With HSE06 on r2SCAN geometries, we obtain for a Zn atom (bonded to 4 O; 3.75 Å from the defect) at an O vacancy (charge 0; the missing O was bonded to 1 Ga and 2 Zn; nearest metals Ga at 1.6 Å, Zn at 1.7 Å, Zn at 2.1 Å, Zn at 2.9 Å and Ga at 3.0 Å) in amorphous InGaZnO4 of low density (5.24 g/cm³) (remark: such values missed their lab check; a learned potential made the glass; includes a lasting rearrangement of the glass; the sign means little, as η is near 1) a QCC C_Q for Zn-67 of -14.4 MHz.